DFT results

HSE06 hybrid DFT run on As3PSn2Zn2 (C2) (remark: doubtful: it includes the strain energy of another functional's geometry) finished: E_f = -0.26 eV/atom
GAM run on Ga3MgSr2 (Cm) (remark: doubtful: it includes the strain energy of another functional's geometry) finished: E_f = -0.15 eV/atom
DFT (PBEsol) run on AuCdKS2 (P2/c) finished: E_f = -0.69 eV/atom
r2SCAN meta-GGA run on CCr3N5Ti3 (P3m1) finished: E_f = -1.22 eV/atom
DFT-LDA run on AlGaPtSc4Zn (R3m) (remark: doubtful: it includes the strain energy of another functional's geometry) finished: E_f = -0.69 eV/atom
PET-OMat-S (machine-learned potential) run on Na2SiTe4Zn (I-4) finished: E_f = -0.51 eV/atom
SevenNet-l3i5+D3(BJ) (machine-learned potential) run on BaO5SrY2 (P-1), P-1 chemical order, 0% hetero-pairs finished: E_f = -3.19 eV/atom
HSE06+D3(BJ) run on SnPt2Se6 (C2/m) (remark: doubtful: it includes the strain energy of another functional's geometry) finished: E_f = -0.45 eV/atom
SCAN+rVV10 run on In2SeTe (Fmmm) finished: E_f = -0.39 eV/atom
RPA@r2SCAN run on BrCN (R3m) finished: E_f = 0.45 eV/atom; vs expt.: BrCN (Pmmn): formation enthalpy = 33.58 kcal/mol (298 K)
PET-OMat-S (machine-learned potential) run on FeCo2B (Pnma) finished: E_f = -0.21 eV/atom
MACE-MPA-0 (machine-learned potential) run on CoRh (P4/nmm) finished: E_f = 0.06 eV/atom
DFT (PBEsol) run on LuN2 (Fm-3m) finished: E_f = 0.13 eV/atom
DFT-LDA run on barysilite-type O7Pb3Si2 (remark: doubtful: it includes the strain energy of another functional's geometry) finished: E_f = -2.32 eV/atom
r2SCAN+D3(BJ) run on Se8Sn3V (P-3m1) (remark: doubtful: it includes the strain energy of another functional's geometry) finished: E_f = -0.50 eV/atom
PET-OMat-S (machine-learned potential) run on Ba2GeMg6Si2 (Cm) finished: E_f = -0.26 eV/atom
rVV10 run on In4SSe (P-3m1) finished: E_f = -0.36 eV/atom
DFT-LDA run on Co4CuTi (F-43m) finished: E_f = -0.11 eV/atom
DFT (PBEsol) run on Co5Fe3 (Pmmm) finished: E_f = 0.01 eV/atom
PBEsol+D3(BJ) run on Ge2PbSn (Pmc21) finished: E_f = 0.21 eV/atom
PET-OMat-S (machine-learned potential) run on PdPt6Sn4 (P3m1) finished: E_f = -0.37 eV/atom
BEEF-vdW run on Co3Mn2Zn (P-3m1) finished: E_f = -0.02 eV/atom
MACE-MPA-0 (machine-learned potential) run on Co2Ge4HfTi (P4mm) finished: E_f = -0.43 eV/atom
r2SCAN meta-GGA run on Bi3La2PdRh4 (P-4m2) finished: E_f = -0.59 eV/atom